formula, symmetry, functional, result
AuIn4Mg5, P4/mmm, r2SCAN meta-GGA, mean Bader basin volume (Mg) 7.6 Å³; mean Bader basin volume (Au) 32.9 Å³; mean Bader basin volume (In) 36.6 Å³
HfZr5, P6/mmm, r2SCAN meta-GGA, colour CIELAB (L*) 80; colour CIELAB (a*) -1; colour CIELAB (b*) -1; colour CIELAB (C*) 1